DFT results

Ga7P2As4Sb (R3m), Pb at the Ga position (site 3 of 7), 1/21 substitution / r2SCAN+rVV10 / substitution energy E_sub: 2.1 eV
ScTaS4 (P2/m), 2D sheet, layer number N = 1 / r2SCAN+D3(BJ) / cleaving energy: 0.4 J/m2
CdMo11Ir4 (I41/amd), far pair / OFR2 / N(E) within ~0.4 eV of EF: 1.067 states/eV per atom
(110)-oriented MgScAu2 surface (Fm-3m), t_film = 7.0 Å / PET-OMat-S (machine-learned potential) / surface formation energy: 1.0 J/m2
YB4 (P4/mbm), Br at the B position (site 2 of 3), doped with 3.12% bromine / WC / N(E) within ~0.4 eV of EF: 0.165 states/eV per atom
MgRh2In (Fm-3m), Pt at the Rh position, 1/16 substitution / r²SCAN / N(E) within ~0.4 eV of EF: 0.301 states/eV per atom
(11-20)-oriented Co2BiO6 surface (P-31m), t_film = 4.9 Å / PET-OMat-S (machine-learned potential) / surface formation energy: 0.9 J/m2
Sr2Pd3CuZn4 (P-4m2) / BEEF-vdW / ΔHf: -0.5 eV per atom
inverse Heusler Fe2CoSi (F-43m), (110) surface, 5.9 Å film / optB88-vdW / magnetic moment: 1.4 μB/atom
BeZnSeTe (R3m), Bi at the Se position, 1/7 substitution / PBEsol+U / total spin magnetic moment of the cell: 0.992 Bohr magnetons / maximum local spin moment: 0.228 Bohr magnetons
Fe5CoPdPt3 (Pmm2) / GGA-PBEsol / magnetic moment: 1.7 μB/atom
MgGaAlSe2S2 (C2) / GGA-PBEsol / V/N: 23 A^3/atom
Si3Ge2Sn (I-4m2) / MACE-MPA-0 (machine-learned potential) / V/N: 23 A^3/atom
(110)-oriented Sc2RuZn2 surface (I4/mmm), t_film = 9.1 Å / HISS / N(E) within ~0.2 eV of EF: 0.304 states/eV per atom
ordered In0.2Ga0.8As (I-4m2), neutral As vacancy (site 3 of 3), 30 atoms per supercell, pure elements as reference / r2SCAN+D3(BJ)-ATM (remark: doubtful: it includes the strain energy of another functional's geometry) / E_f: 3.9 eV
beta-Si3N4 (P63/m), Cd substituting for Si, 1 in 18 / DFT-LDA (remark: doubtful: it includes the strain energy of another functional's geometry) / substitution energy E_sub: 8.7 eV